Computed values

* ordered Mg0.75Zn0.25Pt in I4/mmm, neutral platinum antisite on the magnesium site (Pt_Mg) (next to 4 Mg and 8 Pt), cell size N_atoms = 32: DFT-PBEsol electronic density of states near the Fermi level (within about 0.4 eV) 0.279 states/eV per atom
* melilite-type Sr2MnSi2O7, neutral silicon antisite on the manganese site (Si_Mn), cell size N_atoms = 48: DFT-PBEsol (remark: doubtful: the moment doesn't fit the electron count, so bands are partly filled on this k-mesh) total spin magnetic moment of the cell 13.96 μB, maximum atom-resolved spin moment 4.008 μB
* TaSn2(010) in Fddd, 9.8-Å-thick slab: MGGAC theoretical energy gap 0.00 eV
* Zn4S3Se in Pmc21, Ga substituting for Zn (site 2 of 4), 1 in 16: SevenNet-0 (machine-learned potential) substitutional energy 0.60 eV
* Sc6Ag5Sn in Immm: MACE-MPA-0 (machine-learned potential) lowest zone-center optical phonon frequency (negative if imaginary) 35.49 cm^-1
* CuSbF6 in P-31c: DFT (r2SCAN) (remark: doubtful: two programs disagree under PBEsol) unit cell dimension a 5.157 Å
* wurtzite MgS in P63mc, (11-20) surface, 10.1 Å film: DFT (r2SCAN) E_surf 0.65 J/m2
* Zr8CO3 in C2/m, neutral carbon self-interstitial (C_i), cell size N_atoms = 36: r²SCAN+SOC electronic density of states near the Fermi level (within about 0.4 eV) 0.480 states/eV per atom